DFT results

Crystal, Space group, Theory, Remark, Result
TiMnGa, I4mm, PET-OMat-S (machine-learned potential), -, shear modulus (VRH average) 72.41 GPa; Hill Young's modulus EH 187.2 GPa; C11 231.7 GPa; C12 122.2 GPa; C13 111.5 GPa; C33 206.3 GPa
Mg2GeS4, I-42m, MACE-MPA-0 (machine-learned potential), -, shear modulus (VRH average) 13.28 GPa; Hill Young's modulus EH 35.41 GPa; C11 49.95 GPa; C12 22.75 GPa; C13 32.61 GPa; C33 42.92 GPa
LuCuGe, P6_3mc, PET-MAD-S 1.6 (machine-learned potential), -, shear modulus (VRH average) 50.21 GPa; Hill Young's modulus EH 127.7 GPa; C11 189.2 GPa; C12 69.34 GPa; C13 74.90 GPa; C33 87.88 GPa
Mo4InGeC2, P-6m2, PET-MAD-S 1.6 (machine-learned potential), -, shear modulus (VRH average) 83.25 GPa; Hill Young's modulus EH 215.6 GPa; C11 293.0 GPa; C12 132.8 GPa; C13 124.7 GPa; C33 237.7 GPa
Ag2HgGeTeSSe2, P1, PBEsol, -, shear modulus (VRH average) 14.06 GPa; Hill Young's modulus EH 38.25 GPa; highest Gamma-point phonon wavenumber of the calculated cell 330.6 cm⁻¹; Ag2HgGeS2Se2–Ag2HgGeTe2Se2 mixing energy (C2 endmembers as reference) 7.511 meV/atom; Poisson's ratio from the Hill-averaged bulk and shear moduli 0.360; longitudinal sound velocity vl (polycrystalline) 3.169 km s⁻¹
ordered CdS0.2Se0.4Te0.4, R3m, PET-OMAD-S (machine-learned potential), -, shear modulus (VRH average) 23.94 GPa; Hill Young's modulus EH 63.63 GPa; C11 90.72 GPa; C12 43.11 GPa; C13 51.03 GPa; C33 85.96 GPa
CaTc2O8, P-3m1, rVV10, -, shear modulus (VRH average) 15.11 GPa; Hill Young's modulus EH 37.53 GPa; C11 76.76 GPa; C12 25.07 GPa; C13 15.77 GPa
Ca4Po3Te, Pm-3m, PET-MAD-S 1.6 (machine-learned potential), -, shear modulus (VRH average) 25.95 GPa; Hill Young's modulus EH 63.62 GPa; highest Gamma-point phonon wavenumber of the calculated cell 152.2 cm⁻¹; CaPo–CaTe mixing energy (Fm-3m endmembers as reference) 2.573 meV/atom; Poisson's ratio from the Hill-averaged bulk and shear moduli 0.226; longitudinal sound velocity vl (polycrystalline) 3.625 km s⁻¹
LaHfNi2, Amm2, MACE-MPA-0 (machine-learned potential), -, shear modulus (VRH average) 22.30 GPa; Hill Young's modulus EH 60.34 GPa; Poisson's ratio from the Hill-averaged bulk and shear moduli 0.353; longitudinal sound velocity vl (polycrystalline) 3.258 km s⁻¹; transverse sound velocity vt of the polycrystalline aggregate 1.553 km s⁻¹; Debye temperature from elastic constants 193.1 K
ordered Cd0.5Hg0.5Se0.5Te0.5, P3m1, PET-OMat-S (machine-learned potential), -, shear modulus (VRH average) 13.65 GPa; Hill Young's modulus EH 36.51 GPa; C11 56.23 GPa; C12 30.76 GPa; C13 24.26 GPa; C33 64.79 GPa
TiOs2Sn, Fm-3m, PET-MAD-S 1.6 (machine-learned potential), -, shear modulus (VRH average) 144.5 GPa; Hill Young's modulus EH 357.8 GPa; C11 431.7 GPa; C12 125.4 GPa; C44 139.0 GPa; Poisson's ratio from the Hill-averaged bulk and shear moduli 0.238
Cd3Zn4Te7, R3m, PET-OMat-S (machine-learned potential), -, shear modulus (VRH average) 16.93 GPa; Hill Young's modulus EH 44.14 GPa; C11 62.12 GPa; C12 25.35 GPa; C13 22.46 GPa; C33 73.02 GPa
IrPd3In4, P4/mmm, MACE-MPA-0 (machine-learned potential), doubtful: it relaxed to a cell whose proportions differ from the given one's by over 8%, shear modulus (VRH average) 23.89 GPa; Hill Young's modulus EH 67.23 GPa; C11 134.5 GPa; C12 111.4 GPa; C13 117.2 GPa; C33 125.0 GPa
BaZnOSe, P63mc, MACE-MPA-0+D3(BJ) (machine-learned potential), -, shear modulus (VRH average) 23.18 GPa; Hill Young's modulus EH 60.93 GPa; C11 87.91 GPa; C12 48.49 GPa; C13 36.70 GPa; C33 76.71 GPa
ordered InP0.6Sb0.4, I-4m2, PBEsol, -, shear modulus (VRH average) 25.49 GPa; Hill Young's modulus EH 66.26 GPa; C11 94.95 GPa; C12 28.22 GPa; C13 43.57 GPa; C33 75.57 GPa
LaMn2AlGaC, P4mm, SevenNet-0 (machine-learned potential), -, shear modulus (VRH average) 48.66 GPa; Hill Young's modulus EH 129.2 GPa; C11 178.4 GPa; C12 112.4 GPa; C13 93.72 GPa; C33 167.6 GPa